DFT results

When Sb4Te3 in R-3m (+5.4% shear strain between [11-20] and [0001]) is calculated with SG4, the strain energy per atom is 13.69 meV atom⁻¹ and the shear stress is 2.606 GPa. When Hg3Zn3Se4Te2 in P3m1 (-4.5% uniaxial strain along [0001]) is calculated with MACE-MPA-0+D3(BJ) (machine-learned potential), the strain energy per atom is 10.99 meV atom⁻¹ and the tension-positive uniaxial stress is -2.684 GPa. We ran DFT-r2SCAN on CdHg3Zn3Te7 in R3m (+1.2% biaxial strain in the (0001) plane) and found that its strain energy per atom is 2.267 meV atom⁻¹ and its average of the two in-plane principal stresses (tension taken as positive) is 0.929 GPa. When SrPd<sub>2</sub>AsP<sub>3</sub> in Imm2 (ε<sub>biax</sub> = -0.8% in the (010) plane) is calculated with PET-OMat-S (machine-learned potential), the strain energy per atom is 1.155 meV atom⁻¹ and the average of the two in-plane principal stresses (tension taken as positive) is -1.155 GPa. When Ba6Se4S in C2/m (+2% biaxial strain in the (100) plane) is calculated with DFT-PBEsol, the strain energy per atom is 4.403 meV atom⁻¹ and the average of the two in-plane principal stresses (tension taken as positive) is 0.992 GPa. We ran PET-OMat-S (machine-learned potential) on NaBrF<sub>2</sub> in R-3m (ε<sub>biax</sub> = -3.6% in the (0001) plane, all other strains zero) and found that its strain energy per atom is 8.491 meV atom⁻¹ and its average of the two in-plane principal stresses (tension taken as positive) is -2.191 GPa. We ran PET-OMat-S (machine-learned potential) on Y<sub>2</sub>Ni<sub>6</sub>AlTl<sub>3</sub> in C2/m (ε<sub>biax</sub> = +2% in the (100) plane) and found that its strain energy per atom is 5.237 meV atom⁻¹ and its average of the two in-plane principal stresses (tension taken as positive) is 2.269 GPa. When CaCu3O4 in Cmmm (-1.5% uniaxial strain along [010]) is calculated with DFT-PBEsol (remark: doubtful), the strain energy per atom is 2.313 meV atom⁻¹ and the tension-positive uniaxial stress is -4.093 GPa. We ran PET-MAD-S 1.6 (machine-learned potential) on Na2AgTlF6 in R3 (-1% biaxial strain in the (11-20) plane) and found that its strain energy per atom is 0.436 meV atom⁻¹ and its average of the two in-plane principal stresses (tension taken as positive) is -0.495 GPa. When YbLa<sub>2</sub>O<sub>4</sub>I in P4/mmm (ε<sub>biax</sub> = +3% in the (001) plane) is calculated with DFT-r2SCAN (remark: 4f levels left out), the strain energy per atom is 20.24 meV atom⁻¹ and the average of the two in-plane principal stresses (tension taken as positive) is 5.553 GPa. When YAu<sub>2</sub>Zn<sub>5</sub> in Immm (ε<sub>biax</sub> = -0.75% in the (001) plane) is calculated with PET-OMAD-S (machine-learned potential), the strain energy per atom is 0.674 meV atom⁻¹ and the average of the two in-plane principal stresses (tension taken as positive) is -0.837 GPa. When TiMnSb in P4/nmm (sheared by +2.25% between the [001] and [100] axes) is calculated with SevenNet-l3i5 (machine-learned potential), the strain energy per atom is 0.274 meV atom⁻¹ and the shear stress is 0.220 GPa. When Ta<sub>2</sub>W<sub>4</sub>Mo in R-3m (+2.4% uniaxial strain parallel to [0001]) is calculated with PET-OMat-S (machine-learned potential), the strain energy per atom is 6.921 meV atom⁻¹ and the tension-positive uniaxial stress is 5.476 GPa. We ran r2SCAN+D3(BJ) on SbAlCl<sub>6</sub> in C2/m (ε<sub>biax</sub> = +0.5% in the (010) plane) and found that its strain energy per atom is -0.049 meV atom⁻¹ and its average of the two in-plane principal stresses (tension taken as positive) is 0.051 GPa. When orthorhombic SrMoO<sub>3</sub> (sheared by +6.75% between the [100] and [001] axes) is calculated with PET-OMat-S (machine-learned potential), the strain energy per atom is 7.581 meV atom⁻¹ and the shear stress is 3.045 GPa. We ran DFT-PBEsol on LiBa<sub>4</sub>Bi<sub>3</sub>O<sub>12</sub> in Im-3m (uniaxial strain ∥ [111]: +2%, transverse dimensions constant) and found that its strain energy per atom is 2.912 meV atom⁻¹ and its tension-positive uniaxial stress is 3.159 GPa.